compound, symmetry, functional, remark, highest-frequency Γ mode without LO–TO splitting [cm^-1]
AuNaSe, "Cmcm, #63", PBEsol, doubtful: it relaxed to a cell whose proportions differ from the given one's by over 8%; without LO-TO splitting, 233